DFT results

formula	space group	case	theory	remark	energy of substitution [eV]
Ca3GaN	#221	O-for-N substitution, substituted fraction x = 1/7	PBEsol	-	-4.0
ordered PbS0.125Te0.875	#2	Sb-for-Pb substitution (site 2 of 4), substituted fraction x = 1/16	PET-OMat-S (machine-learned potential)	-	1.0
Zr2Ta2WC5	C2/m	Si substituting for C (next to 3 Ta and 3 Zr), 1 in 15	PBEsol	-	3.1
ordered Ga0.6Al0.4P0.2As0.8	#1	S-for-As substitution (site 4 of 4), substituted fraction x = 1/12	HSE06	doubtful: it includes the strain energy of another functional's geometry	0.9
YPd4Zn8	#12	Cd-for-Zn substitution (12-fold site), substituted fraction x = 1/16	PET-OMat-S (machine-learned potential)	-	0.4
WAl12	Im-3	Sb substituting for W, 1 in 4	r²SCAN+SOC	doubtful: it includes the strain energy of another functional's geometry	3.6
Lu2C3N6	#155	P-for-N substitution, substituted fraction x = 1/24	MACE-MPA-0 (machine-learned potential)	-	2.5
AgCuHgGeS4	#82	Cl-for-S substitution, substituted fraction x = 1/16	PBEsol+D3(BJ)	doubtful: it includes the strain energy of another functional's geometry	0.9
Y6NiI10	#2	Hf-for-Y substitution (site 1 of 3), substituted fraction x = 1/12	PBEsol	-	1.8
Mn2CoIn	#216	Ni-for-Co substitution, substituted fraction x = 1/8	r²SCAN+rVV10	doubtful	-0.1
YSc2In3N6	#123	La-for-Y substitution, substituted fraction x = 1/4	HSE06	-	2.4
Pd3CuSe6	#146	Fe-for-Pd substitution (site 1 of 3), substituted fraction x = 1/12	BEEF-vdW	doubtful	0.2
Sc5CSe4	I4/m	I substituting for Se, 1 in 12	GAM	doubtful: it includes the strain energy of another functional's geometry	2.0
ordered CdS0.6Se0.4	#5	Cu-for-Cd substitution (site 1 of 3), substituted fraction x = 1/15	HSE06	doubtful: it includes the strain energy of another functional's geometry	1.7
Cu3SbS4	#31	Ge-for-Sb substitution, substituted fraction x = 1/4	PBEsol	-	-1.1
CdZnSe2	C2	Cl substituting for Se (next to 1 Cd and 3 Zn), 1 in 18	PET-OMat-S (machine-learned potential)	-	-0.1
V3Mo	#225	W-for-Mo substitution, substituted fraction x = 1/8	LDA	doubtful: it includes the strain energy of another functional's geometry	0.1
Li2Ag2TiS4	I-42m	Sb substituting for Ti, 1 in 4	vdW-DF-C09	doubtful: it includes the strain energy of another functional's geometry	5.9
HfAlC2	#123	Sn-for-Al substitution, substituted fraction x = 1/8	SCAN+rVV10	doubtful: it includes the strain energy of another functional's geometry	1.8
Hf3Ge2	#127	Ca-for-Hf substitution (4-fold site), substituted fraction x = 1/18	rMS-RPBEl	doubtful: it includes the strain energy of another functional's geometry	1.9
Gd2Sn2O7	#227	Si-for-O substitution (next to 4 Gd), substituted fraction x = 1/28	PBEsol	-	12.5
TiHf2TaSe8	#10	Cl-for-Se substitution (site 2 of 4), substituted fraction x = 1/16	SevenNet-l3i5 (machine-learned potential)	doubtful: it includes the strain energy of another functional's geometry	-0.3
AlB2-type ZrB2	P6/mmm	W substituting for Zr, 1 in 8	r²SCAN+SOC	-	2.9
Cs3LaI6	#84	Se-for-I substitution (5-fold site), substituted fraction x = 1/24	LDA	doubtful: it includes the strain energy of another functional's geometry	2.6
HfMoN2	P312	V substituting for Mo (site 3 of 3), 1 in 9	r2SCAN	-	-0.9
As2Se3	#12	Co-for-As substitution (3-fold site), substituted fraction x = 1/12	LDA	doubtful: it includes the strain energy of another functional's geometry	0.6
Ge7SSe3Te3	#8	Al-for-Ge substitution (site 2 of 7), substituted fraction x = 1/28	r2SCAN	-	-0.2
CuAl2-type AgIn2	-	Zr-for-In substitution, substituted fraction x = 1/16	MS0	doubtful: it includes the strain energy of another functional's geometry	-0.2
MnP-type WP	Pnma	Bi substituting for P, 1 in 16	r2SCAN	-	4.3
TiTa2Mo	#71	W-for-Ta substitution, substituted fraction x = 1/18	PET-OMat-S (machine-learned potential)	-	-0.1
Sb2AsS2	C2/m	W substituting for As, 1 in 6	HSE06+D3(BJ)	doubtful: it includes the strain energy of another functional's geometry	3.6
PbO2	#62	Ir-for-Pb substitution, substituted fraction x = 1/8	r2SCAN	-	0.4